formula & symmetry & theory & L* & CIE a* & CIE 1976 b* coordinate & C* (CIELAB color) \\
\hline
MoRh6Pt & P4/mmm & r2SCAN & 89 & 0.00 & 1 & 1 \\
Pd6GaAl & P4/mmm & r2SCAN & 84 & -3 & 2 & 4 \\
HfCrCo & Imma & r2SCAN & 80 & -1 & 0.00 & 1 \\
Hf3RuZn2 & P4/mmm & r2SCAN & 80 & 0.00 & 5 & 5 \\
Sr3Sn4 & Cmcm & r2SCAN & 77 & 3 & 0.00 & 3 \\
Ag4Au3 & C2/m & r2SCAN & 93 & -4 & 26 & 26 \\
Na2Cu2S3 & C2/m & r2SCAN & 46 & 5 & 5 & 7 \\
La4Mg3Pd & P4/mmm & r2SCAN & 79 & 4 & -1 & 4 \\
Ca2Cu4AsP3 & P-4m2 & r2SCAN & 64 & 3 & -8 & 8 \\
Mg12IrIn6 & R-3 & r2SCAN & 90 & 0.00 & 0.00 & 0.00 \\
MgSc6Te8 & Fm-3m & r²SCAN+rVV10 & 62 & -3 & -11 & 11 \\
InHfTe2 & P-3m1 & r²SCAN+rVV10 & 64 & 12 & 1 & 12 \\
ScPt3Zn2 & P-3m1 & r2SCAN & 79 & 4 & 14 & 15 \\
Hf4RhAl & I422 & r2SCAN & 79 & 2 & 5 & 5 \\
Tb3Pd7P4 & C2/m & r2SCAN & 71 & 1 & -1 & 1 \\
HfPd9Cu2 & P4/mmm & r2SCAN & 80 & 2 & -1 & 2 \\
LaPt2GaAl & I-4m2 & r2SCAN & 78 & 7 & 18 & 19 \\
Hf4SiC2S & P-6m2 & r2SCAN & 77 & 2 & 7 & 7 \\
BaMg4Ag2Au & R-3m & r2SCAN & 87 & 1 & 0.00 & 1 \\
Ba2PdPtZn6 & Fm-3m & r2SCAN & 72 & 0.00 & -9 & 9 \\
Hf2ZrP & Cmcm & r2SCAN & 77 & 1 & 5 & 5 \\
CuAsTe & C2/m & r2SCAN & 74 & 1 & 5 & 5 \\
VFeZn & P3m1 & r2SCAN & 81 & -2 & 4 & 4 \\
SrCaAu2Ge2 & P-3m1 & r2SCAN & 75 & 4 & -3 & 5 \\
SrIr2Zn3 & P6/mmm & r2SCAN & 79 & 4 & 11 & 12 \\
Sc5Cu2Bi & I4/mcm & r2SCAN & 70 & 5 & 6 & 8 \\
pentaniobium trisilicide (Nb5Si3) & I4/mcm & r2SCAN & 78 & 1 & 2 & 2 \\
Hf2GaN & R3m & r2SCAN & 75 & 1 & -1 & 1 \\
BaPd2Al9 & P6/mmm & r2SCAN & 85 & 0.00 & -1 & 1 \\
CuZnAl & Imm2 & r2SCAN & 90 & -1 & 4 & 4 \\
LaPt2Zn4 & P42/mnm & r2SCAN & 79 & 4 & 5 & 7 \\
Ba2Ag3Ge & Pmm2 & r2SCAN & 77 & -5 & 5 & 7 \\